Simulation summary

rhombohedral Sb (R-3m) (-1.5% biaxial strain in the (10-10) plane) was studied in DFT-PBEsol (remark: doubtful), where its directionally averaged bare plasma frequency equals 2.946 eV and its direction-averaged ρλ equals 57.92 10⁻¹⁶ Ω m².